{"compound": "Ni2TeO6", "space_group": "P312", "method": "PBE", "ΔE_f [eV per atom]": -0.76}
{"compound": "hexagonal TaV6Ge6", "space_group": "P6/mmm", "method": "r2SCAN", "cell volume per atom [Å3/atom]": 14.8}
{"compound": "tetragonal Pt3Ag3In8Al4", "space_group": "P4/mmm", "method": "PBEsol, Reuss's bound at 300 K", "bulk modulus in the Reuss approximation at 300 K calculated with the PBEsol functional [GPa]": 77.3}
{"compound": "CsFeTiO4", "space_group": "F-43m", "method": "r2SCAN+U", "maximum local magnetic moment [Bohr magnetons]": 3.75, "spontaneous magnetization [T]": 0.00, "energy of the lowest non-ferromagnetic order relative to the ferromagnetic state [meV per magnetic atom]": -8}